Computed values

Compound, Space group, System, Theory, Result
lithium strontium phosphide (LiSrP), P63/mmc, "temperature: 600, bands: hse06, carriers: electrons, doping: 19", "AMSET without the carriers' screening of phonons (r2SCAN's bands fitted to HSE06's, with spin-orbit coupling)", "n-type carrier mobility at 600 K computed with AMSET 13 cm2/V·s; μ_e (AMSET, 600 K, second-best axis) 17 cm2/V·s; polar optical phonon (POP) fraction of intrinsic electron scattering at 600 K 96 %; electron POP scattering rate at 600 K (undoped crystal) 250.8 per ps; AMSET carrier mobility at an n-type doping level of 10¹⁹ cm⁻³ and T = 600 K 12 cm2/V·s; electrical conductivity at an electron concentration of 10¹⁹ cm⁻³ and 600 K (AMSET) 20 S/cm"
barium titanium tin oxide (Ba2TiSnO6), Fm-3m, "temperature: 600, bands: hse06, carriers: electrons, doping: 21", "AMSET (r2SCAN's bands fitted to HSE06's, with spin-orbit coupling)", "n-type carrier mobility at 600 K computed with AMSET 6 cm2/V·s; μ_e (AMSET, 600 K, second-best axis) 6 cm2/V·s; polar optical phonon (POP) fraction of intrinsic electron scattering at 600 K 96 %; electron POP scattering rate at 600 K (undoped crystal) 255.2 per ps; carrier mobility at 600 K for n-type doping of 10²¹ cm⁻³ (AMSET) 14 cm2/V·s; σ (AMSET, n-type, n = 10²¹ cm⁻³, T = 600 K) 2304 S/cm"